Computed values

Crystal, Space group, Functional, Phonon energy below which half of the resistivity at 77 K lies [meV]
Ti6ON2, P-31m, r2SCAN, 26